{"formula": "WGeSi", "sg": "I4mm", "case": "-3.6% uniaxial strain along [110]", "xc": "LAK", "calculated E_gap [eV]": 0.0}
{"formula": "monoclinic NaLaScNbO6", "sg": "C2/m", "case": "uniaxial strain ∥ [100]: +1%", "xc": "DFT (PBEsol)", "remark": "doubtful", "CBM effective mass [m_e]": 0.82}
{"formula": "tetragonal BaMnSO2", "sg": "P4/mmm", "xc": "DFT (PBEsol)", "remark": "doubtful: the average over energy may be far from the value at the Fermi level itself, and can even change the other way", "density of states within about 0.4 eV of the Fermi energy [states/eV per atom]": 0.373}
{"formula": "monoclinic Sr2RuNbO6", "sg": "C2/m", "case": "uniaxial strain ∥ [010]: +1%", "xc": "DFT (PBEsol)", "density of states within about 0.2 eV of the Fermi energy [states/eV per atom]": 0.332, "spin polarization P close to the Fermi level [%]": -71.40, "highest spin moment of any atom [μ_B]": 0.751, "strain energy [meV per atom]": 0.665, "uniaxial stress σ (positive in tension) [GPa]": 1.906}
{"formula": "orthorhombic WTiO4", "sg": "Cmmm", "case": "-1.5% biaxial strain parallel to (100)", "xc": "DFT (PBEsol)", "density of states within about 0.2 eV of the Fermi energy [states/eV per atom]": 0.571, "strain energy [meV per atom]": 9.294, "mean biaxial stress (tension positive) [GPa]": -9.617}
{"formula": "rhombohedral BeHgS2", "sg": "R3m", "xc": "DFT (r2SCAN)", "volume per atom [Å^3/atom]": 20}
{"formula": "rhombohedral MgTi4O8", "sg": "R-3m", "xc": "DFT (PBE)", "density of states within about 0.4 eV of the Fermi energy [states/eV per atom]": 0.336}
{"formula": "tetragonal MgZn3O4", "sg": "I-42m", "case": "+3% biaxial (100) strain at constant perpendicular cell length", "xc": "DFT (PBE)", "remark": "without LO-TO splitting", "highest phonon wavenumber at q = 0 (without LO–TO splitting) [cm^-1]": 478}